Calculated properties

TiF4 adsorbed on Al-terminated γ-TiAl(110) precovered with 6.6 C2H5 per nm², supercell area of 1.37 nm² by rev-vdW-DF2 (remark: the surface itself rearranges; the layer rearranges into a higher form than its reference, and a lower one may exist; may include a further rebuilding of the surface) -> shortest adsorbate-to-substrate Ti–Al bond distance 2.74 Å, minimum Ti(ads)-Ti(surf) bond distance 2.98 Å, shortest adsorbate-to-substrate F–Al bond distance 1.81 Å, length of the longest Ti-F bond within the adsorbed species 2.10 Å